Computed values

ZrTiS2 (Pmma), 1 + 1 superlattice by PET-MAD-S 1.6 (machine-learned potential) -> enthalpy of formation -1.68 eV/atom
Zr6CN2 (P-31m) by PBEsol -> enthalpy of formation -1.10 eV/atom
Ag2AlFeS4 (I-4) by LDA (remark: doubtful: it includes the strain energy of another functional's geometry) -> enthalpy of formation -0.50 eV/atom
Al2BiGaO6 (R3, rhombohedral), 1/1 SL by LDA (remark: doubtful: it includes the strain energy of another functional's geometry) -> enthalpy of formation -2.67 eV/atom
IrFeHf2 (Fm-3m, cubic) by LDA -> enthalpy of formation -0.65 eV/atom
Pt2CuIn (I4/mmm) by PBEsol -> enthalpy of formation -0.38 eV/atom
HfTiCu3 (P21/m), 2 + 2 superlattice by SevenNet-0 (machine-learned potential) -> enthalpy of formation -0.13 eV/atom
Ga2AuCuTa8 (P422, tetragonal), 1/1 SL by PBEsol -> enthalpy of formation -0.11 eV/atom
TaTiIr10 (Pmmm), 1 + 1 superlattice by SevenNet-0 (machine-learned potential) -> enthalpy of formation -0.45 eV/atom
NaSbSe2 (R-3m, rhombohedral) by PET-OMat-S (machine-learned potential) -> enthalpy of formation -0.64 eV/atom
A15 PtNb3 (Pm-3n, cubic) by HSE06 (remark: doubtful: it includes the strain energy of another functional's geometry) -> enthalpy of formation -0.51 eV/atom
GaRhV6 (Pm-3, cubic) by r2SCAN+rVV10 (remark: doubtful: it includes the strain energy of another functional's geometry) -> enthalpy of formation -0.31 eV/atom
U2AsPS2 (P4/nmm, tetragonal), 1/1 SL by LDA (remark: doubtful: it includes the strain energy of another functional's geometry) -> enthalpy of formation -1.18 eV/atom
Ag2BaGe2 (I4/mmm, tetragonal) by r2SCAN -> enthalpy of formation -0.36 eV/atom
Cu2PtAg (P2/c, monoclinic), 2/2 SL by mBEEF (remark: doubtful: it includes the strain energy of another functional's geometry) -> enthalpy of formation 0.00 eV/atom
BiMg2Ba2SbH2 (P21/m, monoclinic), 2/2 SL by SOGGA -> enthalpy of formation -0.69 eV/atom